Simulation summary

At the r2SCAN meta-GGA level, barium metatantalate (BaTa₂O₆) in Cmcm shows a mean atomic volume of 13.7 A^3/atom.

According to r2SCAN meta-GGA, Ti13Sn8N7 in R3m has a D_calc of 6.60 g cm⁻³, a decomposition energy ΔEd (compound minus competing phases) of 37 meV/atom, an E_coh of 5.41 eV/atom and a density of states at the Fermi energy of 0.73 per eV per atom.

At the r2SCAN+rVV10 level, the RbCa₂Cl₅(0 0 1) surface in C2/m shows a surface energy of 0.10 J/m^2.

At the GGA-PBEsol level, ZrTaIr₂SnSb in P4̄m2 shows a bulk modulus B0 of 180 GPa.

According to r2SCAN meta-GGA, KTa10Nb4S4 in P4/mmm has a modulus of rigidity of 35 GPa and an E-modulus of 91 GPa.

At the r2SCAN meta-GGA level, CsSc3Ta2W2O16 in P2/c shows a total magnetic moment per atom of 0.00 μB per atom.

According to r2SCAN+rVV10, Mg₂CdTeSe₂ in Cmc2₁ has a mean atomic volume of 28.8 A^3/atom.

According to r2SCAN meta-GGA, Ca₂Hg₃CdO₆ in P6₃/mcm has an average surface energy of the equilibrium crystal shape of 0.62 J/m^2, a proportion of the equilibrium particle surface occupied by the dominant facet type of 57 %, a degree of flatness of the equilibrium particle shape of 1, a Wulff shape elongation of 2.71, a sphericity of the equilibrium crystal shape of 0.81 and an energy of formation for a particle 5 nanometres in size of -1.465 eV/atom.

According to r2SCAN+rVV10, GdCuHg₁₆Be₂Se₂₀ in P4̄ has a mean atomic volume of 27.3 A^3/atom.

At the r2SCAN meta-GGA level, ScAsS in Pnma shows a calculated band gap Eg of 0.19 eV.

According to r2SCAN+rVV10, MgNiAl₆Nb₂V₆O₃₂ in R3 has a D_calc of 3.60 g cm⁻³, a decomposition energy ΔEd (compound minus competing phases) of 162 meV/atom and an E_coh of 6.04 eV/atom.

According to r2SCAN+rVV10, copper aluminum disulfide (CuAlS₂) in P3m1 has a modulus of rigidity of 40 GPa and an E-modulus of 107 GPa.

According to a learned potential, at 300 K with vibrations, on a structure that the potential relaxed and DFT didn't, MgSc₆C₂O₆ in Fm3̄m has a V(300 K) from an ML potential including phonons of 11.82 A^3/atom.

At the r2SCAN meta-GGA level, the Hg₃CdIn₂O₄(BO₃)₂(0 0 1) surface in Pbam (remark: may be polar) shows a surface energy of 0.80 J/m^2.

At the HSE06+D3 level, Mg5SeS4 in R-3m shows a calculated minimum vertical gap between the valence and conduction bands of 4.11 eV and a D_calc of 3.17 g cm⁻³.

At the r2SCAN+rVV10 level, Pb7GdTh8SeCl47 in P1 shows a mean atomic volume of 28.1 A^3/atom.

According to r2SCAN meta-GGA, MgTiGe3O9 in R-3 has a r2SCAN-calculated ε_inf of 4.53.

According to r2SCAN meta-GGA, Rh2ZnTe in I4/mmm has a D_calc of 10.60 g cm⁻³, a decomposition energy ΔEd (compound minus competing phases) of 277 meV/atom, an E_coh of 3.80 eV/atom and a density of states at the Fermi energy of 0.55 per eV per atom.

At the r2SCAN meta-GGA level, CsCl-type nickel beryllide shows a bulk modulus B0 of 199 GPa.

According to HSE06 hybrid DFT, AgAlSnS₄ in I4̄ has a total magnetic moment per atom of 0.00 μB per atom.

According to r2SCAN+U, TlFe₇Mo₁₂O₄₈ in P1 (remark: the magnetic order is undecided) has a largest local moment of 4.04 μB, a saturation magnetization of 0.05 T and an energetic preference for ferromagnetism over the lowest-lying alternative ordering of -5 meV per magnetic atom.

According to r2SCAN meta-GGA, CsPt₅SnTe₂ in Cmcm has an enthalpy of formation of -0.28 eV/atom.

At the r2SCAN meta-GGA level, Sc₆IrO₁₂ in R3̄ shows a largest local moment of 1.18 μB, a saturation magnetization of 0.00 T and an energetic preference for ferromagnetism over the lowest-lying alternative ordering of -4 meV per magnetic atom.

At the r2SCAN meta-GGA level, Th₇Co₄Ge₂Si₇ in Cmmm (remark: the magnetic order is undecided) shows a largest local moment of 1.08 μB, a saturation magnetization of 0.10 T, a modulus of the electron spin polarization P(EF) of 14 % and an energetic preference for ferromagnetism over the lowest-lying alternative ordering of 0.0 meV per magnetic atom.